First-principles data

At the r2SCAN level, BiO2Sc2 in No. 139 (on the lattice of Y2BiO2) shows a lowest q = 0 optical phonon frequency ν_opt (minus sign if imaginary) of -37.44 cm^-1.
According to WC, hcp metallic silver (+2% biaxial strain in the (11-20) plane) has a density of states within about 0.2 eV of the Fermi energy of 0.283 states/eV per atom and an average Fermi velocity of 13.57 10⁵ m/s.
According to OFR2, ordered In0.5Al0.5S in No. 46 has an average electron effective mass of 0.34 m0.
At the r2SCAN level, MgOSr3 in No. 221 shows a density ρ of 3.369 g/cm³, a nearest-neighbor distance averaged over all atoms of 2.873 Å, a lattice parameter a of 5.306 Å and a ⟨dNN⟩ (Sr site, 2-fold coordination) of 2.653 Å.
At the rev-vdW-DF2 level, AgPtZn2 in No. 123 (remark: doubtful) shows an average Fermi velocity of 10.44 10⁵ m/s.
According to PBEsol, Cu2GeO3 in No. 44 (remark: without LO-TO splitting) has a highest phonon wavenumber at q = 0 (without LO–TO splitting) of 666 cm^-1.
At the PBEsol level, ordered Cs0.4Li0.6I in No. 12 shows a lowest q = 0 optical phonon frequency ν_opt (minus sign if imaginary) of 28.43 cm^-1, an average electronic part of the relative permittivity of 3.424 and a directionally averaged long-wavelength refractive index of 1.851.
At the PET-OMat-S+D3(BJ) (machine-learned potential) level, PtHgF6 in R-3 shows a V/N of 14.5 Å^3/atom.